{"compound": "rutile tungsten dioxide", "system": "(100)-oriented surface, thickness t = 7.5 Å", "experimental value": "WO2 (P21/c): work function 4.95 eV", "method": "WC", "work function [eV]": 5.87}